DFT results

r2SCAN+rVV10 run on rhombohedral GeTe finished: smallest principal value of the conduction-band effective mass tensor = 0.09 m_0, effective electron mass mn* in the direction of largest mass = 0.32 m_0, electron DOS mass = 0.60 m_0, interband spacing to the next-higher band at the electron band edge = 0.29 eV, minimum energy separation to the next conduction band for states near the CBM = 0.23 eV, absolute CBM offset between spin channels = 0.00 eV
r2SCAN+rVV10 run on cubic Fe₂HfGe (space group #225) finished: smallest principal value of the conduction-band effective mass tensor = 1.76 m_0, effective electron mass mn* in the direction of largest mass = 1.76 m_0, interband spacing to the next-higher band at the electron band edge = 0.34 eV, minimum energy separation to the next conduction band for states near the CBM = 0.00 eV, absolute CBM offset between spin channels = 0.00 eV, lowest hole effective mass in any crystal direction = 0.44 m_0